With r²SCAN with the coupling to phonons, we obtain for Nb2PtC (P63/mmc) a Sommerfeld coefficient γ in r2SCAN of 14.47 mJ/(mol K²).